First-principles data

According to PBEsol, a neutral vacant La site in La₂Pd₆Zn (P3̄m1, #164) (supercell size: 27 atoms, reference: pure elements) has a formation enthalpy of 5.35 eV. At the TM level, a neutral vacant As site (6-fold site) in K₇TaAs₄ (Pmn2₁, #31) (supercell size: 24 atoms, reference: pure elements) (remark: doubtful: it includes the strain energy of another functional's geometry) shows a formation enthalpy of 3.24 eV. At the r²SCAN level, a neutral vacant La site in CaLa₆Te₈ (I4/mmm, #139) (supercell size: 30 atoms, reference: pure elements) shows a formation enthalpy of 2.39 eV. At the MACE-MPA-0 (machine-learned potential) level, a neutral vacant Ge site in Sr₄GeSeI₂ (P2/m, #10) (supercell size: 32 atoms, reference: pure elements) shows a formation enthalpy of 2.25 eV.